Within B3LYP-D4/C-PCM with 12 explicit outer waters, aqueous [Fe(C6H5O7)(OH)(H2O)2]⁻ (octahedral, sextet, ligand bound by 1 alcohol O and 2 carboxyl O, protonated at carboxyl O; ligand, in any protonation state: citrate) is found to have a mean bond length from Fe to the ligand's alcohol O of 1.961 Å, an avg. d(Fe–O_carboxyl) of 2.080 angstrom, an average Fe–O distance to the hydroxo ligands of 1.929 angstrom, an average iron–water bond length of 2.096 angstrom, a number of hydrogen bonds donated to outer-sphere water molecules of 5 and a number of hydrogen bonds donated to the solute by outer-shell water molecules of 7.